DFT results

| crystal | symmetry | functional | remark | result |
|---|---|---|---|---|
| Mg₂CdPbSeTe₃ | Pm, no. 6 | rSCAN | - | mean electron effective mass 0.27 electron masses |
| FeAu4Cu3 | Pmmm | HISS | doubtful: it relaxed to a cell whose proportions differ from the given one's by over 8% | volume 15.1 Å³ per atom |